According to r2SCAN+rVV10, a (100)-oriented surface of ordered InAs0.25P0.75 in Amm2, No. 38 has a surface energy per unit area of 0.80 J/m2. According to a learned potential, quasi-harmonic to first order, on a structure that the potential relaxed and DFT didn't, Ca4Ga6O13 in I-43m, No. 217 has an average linear thermal expansion coefficient at room temperature (machine-learning potential) of -0.7 ×10⁻⁶ K⁻¹, an average coefficient of linear thermal expansion between 300 and 1000 K from a machine-learned interatomic potential of 0.7 ×10⁻⁶ K⁻¹, an average Grüneisen parameter at room temperature from a machine-learning potential of -0.10, a thermal pressure coefficient at room temperature from a machine-learning potential of -0.20 MPa/K, an α_a(300 K) from a machine-learned interatomic potential of -0.7 ×10⁻⁶ K⁻¹ and a b-axis CTE at room temperature (ML potential) of -0.7 ×10⁻⁶ K⁻¹. At the HSE06 level, ZnInAlO4 in Cmcm, No. 63 shows a calculated energy gap of 3.35 eV. At the r2SCAN with independent particles and HSE06's gap, at 589 nm level, ordered Sr0.5Ca0.5O2 in C2/m, No. 12 (gap: HSE06, wavelength: 589, thickness: 500) shows a sub-direct-gap refractive index n(589 nm) of 1.79 and a birefringence at 589 nm (if below the direct band gap) of 0.185. At the r2SCAN level, HfTaC2 in P4/mmm, No. 123 shows an average volume per atom of 11.7 Å3/atom. According to r2SCAN, V7MnFe16Ga4Al4 in I4/mmm, No. 139 has a net magnetic moment μ of 0.06 μ_B/atom. At the r2SCAN+U level, CoGeNb2O8 in C2/m, No. 12 shows a formation energy from the elements of -2.43 eV per atom. At the r2SCAN level, KGeTaO5 in C2/c, No. 15 shows a formation energy from the elements of -2.50 eV per atom. According to r2SCAN, from the Fermi surface, Hf3Mn in Cmcm, No. 63 has a ⟨ω_p⟩ of 2.20 eV. At the r2SCAN with independent particles and HSE06's gap, at long wavelengths level, In2GaSiS3 in P-3m1, No. 164 shows an independent-particle birefringence Δn in the long-wavelength limit of 0.113. At the r2SCAN level, the (131) surface of PbSn2O6 in Pbcn shows a surface energy per unit area of 1.30 J/m2. According to r2SCAN, LiAlSiS4 in I-4 has a TDDFT reflectance at 58.4 nm of 8.4 %, a TDDFT reflectance at 30.4 nm of 0.19 %, an absorption length at 58.4 nm (TDDFT) of 22.4 nm, an absorption length at 30.4 nm (TDDFT) of 393.9 nm and a ratio of the absorption depth at 30.4 nm to that at 58.4 nm of 17.6. According to HSE06, Na4MgGa10Ge(N3)4N12 in Cmc2_1, No. 36 has a calculated direct band gap of 3.09 eV. According to r2SCAN+rVV10, ordered YTe0.25Se0.75 in I4/mmm, No. 139 has a volumetric mass density of 5.96 g/cm³, a decomposition energy (negative if stable) of 67 meV per atom, a cohesive energy of the solid of 5.36 eV per atom and a DOS at the Fermi level of 0.49 per eV per atom. According to DD-r2SCANH with spin-orbit coupling, NaCl-type CaTe has an offset of the lowest direct gap above the band gap computed with DD-r²SCANH of 1.25 eV. According to isotropic Eliashberg theory in r2SCAN, In4O in P-3m1, No. 164 (spin-orbit: if heavy) has an isotropic Eliashberg T_c of 3.7 K.